Formula & Symmetry & Case & Method & Remark & Result \\
\hline
Ba$_2$Au$_4$ZnGa$_3$ & C222 & lead on the gallium site ($\mathrm{Pb_{Ga}}$) (4-fold site), 1 out of 9 & r2SCAN & - & substitutional energy 0.2 eV \\
CoPd3 & R-3m & (11-20) surface, 6.7 Å film & r2SCAN & doubtful: it includes the strain energy of another functional's geometry & surface formation energy 1.7 J/m^2 \\
La$_2$CuZnSi$_2$ & P$\bar{6}$m2 & neutral lanthanum monovacancy ($\mathrm{V_{La}}$), 24-atom simulation cell & r2SCAN & - & N(E) within ~0.4 eV of E$_F$ 0.479 states/eV per atom \\
Sc$_4$Pd$_2$AgIn & R$\bar{3}$m & - & SevenNet-l3i5 (machine-learned potential) & - & average volume per atom 20 Å3/atom \\
Ti$_2$AgAu$_3$Ga$_2$ & P4mm & - & PBEsol & - & net magnetization 0.2 Bohr magnetons per atom \\
(1 1 0)-oriented Fr$_2$Te$_3$ surface & Cmc2$_1$ & 6.9 Å thick film & HSE12 & - & ionization potential 4.5 eV \\
In$_2$SnBi$_2$ & C2/m & aluminum on the tin site ($\mathrm{Al_{Sn}}$), with 25% aluminum & HSE06 & doubtful & N(E) within ~0.4 eV of E$_F$ 0.397 states/eV per atom \\
Ba & - & (0001) surface slab, ~14 Å thick, outermost Ba replaced by Sr & HSE06 & - & calculated E$_{gap}$ 0.0 eV \\
Ti$_3$Co$_2$Cu & P4/mmm & - & EAM (force field) & - & Hill shear modulus 31.38 GPa; Young's modulus (Voigt–Reuss–Hill average) 86.79 GPa; elastic stiffness c11 131.7 GPa; elastic stiffness c12 117.7 GPa; elastic stiffness c13 121.3 GPa; elastic stiffness c33 126.0 GPa \\
ordered Sn$_{0.2}$Ge$_{0.8}$S$_{0.2}$Se$_{0.8}$ & R3m & lead on the tin site ($\mathrm{Pb_{Sn}}$), 1 out of 4 & MACE-MPA-0 (machine-learned potential) & - & substitutional energy -0.2 eV \\
Au$_2$Si & Fm$\bar{3}$m & indium on the silicon site ($\mathrm{In_{Si}}$), 1 out of 16 & r2SCAN & - & N(E) within ~0.4 eV of E$_F$ 0.348 states/eV per atom \\
MnCu$_2$O$_5$ & C2/m & neutral manganese-on-copper antisite defect ($\mathrm{Mn_{Cu}}$) (4-fold site), supercell size: 32 atoms, reference: pure elements & r2SCAN & - & energy of formation -4.7 eV \\
titanite-type CaGe2O5 & C2/c & Pt substituting for Ca, 1 in 4 & r2SCAN+rVV10 & - & calculated max. energy gap near E$_F$ 1.378 eV; calculated energy separation between the highest filled and lowest empty states 1.378 eV \\
ordered Ga$_{0.5}$Al$_{0.5}$P$_{0.875}$As$_{0.125}$ & R3m & neutral gallium monovacancy ($\mathrm{V_{Ga}}$) (site 3 of 4), 48-atom simulation cell & LDA & - & highest spin moment of any atom 0.499 Bohr magnetons \\
(0 1 0)-oriented Ni$_2$InTe surface & Pbcm & 10.2 Å thick film & HSE12 & - & E$_{vac}$ − E$_F$ 4.4 eV \\
Pd2Sn & Pnma & Ga substituting for Sn, 1 in 8 & r2SCAN & - & substitutional energy -0.3 eV \\
ordered AlP$_{0.25}$As$_{0.75}$ & P3m1 & silicon on the arsenic site ($\mathrm{Si_{As}}$) (site 2 of 3), 1 out of 12 & r2SCAN0 & - & calculated max. energy gap near E$_F$ 2.112 eV; calculated energy separation between the highest filled and lowest empty states 0.000 eV \\
(11$\bar{2}$0)-oriented PdCu$_2$Sn$_2$ surface & P$\bar{6}$m2 & 6.6 Å thick film & r2SCAN & - & E$_{vac}$ − E$_F$ 4.6 eV \\
(11$\bar{2}$0)-oriented Hf$_2$TiSiC$_4$ surface & P3m1 & 6.8 Å thick film & r2SCAN+D3(BJ)+SOC & doubtful: it includes the strain energy of another functional's geometry & surface formation energy 2.0 J/m^2 \\
Cd3HgSeTe3 & Cm & (010) surface, 9.1 Å film & HISS & - & calculated E$_{gap}$ 2.1 eV \\
La2CoAlO6 & R-3 & (11-20) surface, 5.4 Å film & HSE06 & - & calculated E$_{gap}$ 2.7 eV \\
ZnAl3 & C2/m & - & r2SCAN & - & K$_0$ 91 GPa \\
(0 1 0)-oriented LuNi surface & Pnma & 8.0 Å thick film & r2SCAN & - & surface formation energy 1.6 J/m^2 \\
InBiSb$_2$Ga$_2$Te$_9$ & Cm & - & rev-vdW-DF2 & - & average volume per atom 31 Å3/atom \\